With r2SCAN+U with independent particles and HSE06's gap, we obtain for delafossite CuFeO₂ (gap: HSE06, wavelength: 589, thickness: 30) an absorption coefficient at 589 nm of 17.13 per μm, a maximum theoretical power conversion efficiency (PCE) of a solar absorber layer 30 nm thick of 11.4 % and a high-frequency dielectric constant ε_∞ in the independent-particle approximation of 6.66. With r2SCAN with independent particles and G0W0's gap, we obtain for Si₃O₆I in C2/m (gap: G0W0, wavelength: 589, thickness: 500) an absorption coefficient at 589 nm of 0.00 per μm, a maximum theoretical power conversion efficiency (PCE) of a solar absorber layer 500 nm thick of 0.0 %, a high-frequency dielectric constant ε_∞ in the independent-particle approximation of 2.17 and an Abbe number of 62.7. With r2SCAN with independent particles and G0W0's gap, we obtain for Mg₆TaO₈ in Cmme (gap: G0W0, wavelength: 589, thickness: 500) an absorption coefficient at 589 nm of 0.00 per μm, a maximum theoretical power conversion efficiency (PCE) of a solar absorber layer 500 nm thick of 3.0 % and a high-frequency dielectric constant ε_∞ in the independent-particle approximation of 3.34.